LDA predicts that Cu2BeSiS4 (No. 39) has a ΔE vs. I-42m order of -17.56 meV/atom.
PET-OMat-S (machine-learned potential) predicts that the indium aluminum antimonide In3AlSb4 (No. 7) has a ΔE vs. I-42m order of 2.995 meV/atom.
HSE gives the strontium lead tin oxide SrPbSn2O6 (No. 125) a ΔE vs. I-42m order of 1.143 meV/atom.
r²SCAN predicts that the cadmium mercury sulfide CdHg3S4 (No. 25) has a ΔE vs. I-42m order of -0.376 meV/atom.
ωB97X gives the magnesium copper gallium selenide Mg2CuGaSe4 (No. 39) (remark: doubtful: it includes the strain energy of another functional's geometry) a ΔE vs. I-42m order of 14.78 meV/atom.
HSE gives the silver aluminum sulfide Ag3AlS4 (No. 7) (remark: doubtful: it includes the strain energy of another functional's geometry) a ΔE vs. I-42m order of 1.072 meV/atom.
r²SCAN gives the gold copper gallium telluride AuCu2GaTe4 (No. 38) (remark: doubtful) a ΔE vs. I-42m order of -8.391 meV/atom.
MS-B86bl gives Au2CuAlTe4 (P1) (remark: doubtful: it includes the strain energy of another functional's geometry) a ΔE vs. I-42m order of 4.074 meV/atom.
r²SCAN+D3(BJ) gives the silver cadmium aluminum sulfide AgCd2AlS4 (No. 39) (remark: doubtful: it includes the strain energy of another functional's geometry) a ΔE vs. I-42m order of 42.32 meV/atom.
TPSSh gives the magnesium cadmium mercury selenide MgCdHg2Se4 (No. 25) (remark: doubtful: it includes the strain energy of another functional's geometry) a ΔE vs. I-42m order of -0.229 meV/atom.
B3LYP gives Li2MgSiS4 (No. 5) (remark: doubtful: it includes the strain energy of another functional's geometry) a ΔE vs. I-42m order of -13.03 meV/atom.
GGA-PBEsol predicts that Hg2SeTe (C2) has a ΔE vs. I-42m order of 0.967 meV/atom.
GGA-PBEsol gives the lithium mercury bromide Li2HgBr4 (No. 82) a ΔE vs. I-42m order of 0.403 meV/atom.
B3PW91 gives the silver sodium indium telluride AgNaIn2Te4 (No. 25) (remark: doubtful: it includes the strain energy of another functional's geometry) a ΔE vs. I-42m order of -1.268 meV/atom.
AM05 predicts that CdCu2GeTe4 (No. 40) (remark: doubtful: it includes the strain energy of another functional's geometry) has a ΔE vs. I-42m order of 55.79 meV/atom.
LDA gives Cu2ZnGaTe4 (Ama2) (remark: doubtful: it includes the strain energy of another functional's geometry) a ΔE vs. I-42m order of 7.081 meV/atom.
vdW-DF-C09 predicts that Cu2CdSnSe4 (Amm2) (remark: doubtful: it includes the strain energy of another functional's geometry) has a ΔE vs. I-42m order of 40.32 meV/atom.
mBEEF gives the beryllium copper zirconium sulfide BeCu2ZrS4 (No. 40) (remark: doubtful: it includes the strain energy of another functional's geometry) a ΔE vs. I-42m order of -14.36 meV/atom.
SevenNet-l3i5 (machine-learned potential) gives the palladium tin phosphide PdSn3P4 (No. 25) a ΔE vs. I-42m order of 21.29 meV/atom.
LAK gives the sodium lithium molybdenum oxide NaLi2MoO4 (No. 82) (remark: doubtful: it includes the strain energy of another functional's geometry) a ΔE vs. I-42m order of 20.53 meV/atom.
vdW-DF2 predicts that In4PAsSb2 (No. 40) (remark: doubtful: it includes the strain energy of another functional's geometry) has a ΔE vs. I-42m order of 1.696 meV/atom.
SevenNet-l3i5 (machine-learned potential) gives the sodium indium gallium telluride Na2InGaTe4 (No. 25) a ΔE vs. I-42m order of 3.049 meV/atom.
LDA gives the copper gallium aluminum selenide Cu2GaAlSe4 (No. 5) (remark: doubtful: it includes the strain energy of another functional's geometry) a ΔE vs. I-42m order of -9.792 meV/atom.
LDA gives ZnCu2GeTe4 (No. 40) (remark: doubtful: it includes the strain energy of another functional's geometry) a ΔE vs. I-42m order of 2.014 meV/atom.
PET-OMat-S (machine-learned potential) predicts that Cu3AsS4 (No. 38) has a ΔE vs. I-42m order of 69.57 meV/atom.
r²SCAN+SOC predicts that the copper cadmium tin telluride Cu2CdSnTe4 (No. 1) (remark: doubtful: it includes the strain energy of another functional's geometry) has a ΔE vs. I-42m order of 52.50 meV/atom.
r²SCAN predicts that BeHgGe2As4 (Ama2) has a ΔE vs. I-42m order of 5.396 meV/atom.
HSE gives Ag2Li2TiS4 (C2) (remark: doubtful: it includes the strain energy of another functional's geometry) a ΔE vs. I-42m order of -18.53 meV/atom.
HSE predicts that Ni3GeSe4 (No. 7) (remark: doubtful: it includes the strain energy of another functional's geometry) has a ΔE vs. I-42m order of 19.28 meV/atom.
r²SCAN+D3(BJ) predicts that YLu3Cu4C4 (Cmmm) has a ΔE vs. I-42m order of 1.906 meV/atom.
GGA-PBEsol gives Cu2CaGeTe4 (C2) a ΔE vs. I-42m order of 44.88 meV/atom.
PET-OMat-S (machine-learned potential) predicts that Cu2MoSe4 (Ama2) (remark: doubtful: it includes the strain energy of another functional's geometry) has a ΔE vs. I-42m order of 233.7 meV/atom.